Calculated properties

## HgBe$_{3}$S$_{3}$Se (space group R3m, #160), +2% strain along the [11$\bar{2}$0] axis, no transverse cell relaxation
DFT (r2SCAN) results
static ε$_{r}$: 11

## Sr2ZrTiO6 (space group Pm)
DFT (r2SCAN) results
static ε$_{r}$: 9

## Mg$_{2}$Sb$_{3}$As (space group C2, #5)
DFT (PBEsol) results
remark: doubtful
static ε$_{r}$: 23

## CsYHgF$_{6}$ (space group P312, #149), uniaxial [0001] strain of +1%
DFT (r2SCAN) results
static ε$_{r}$: 7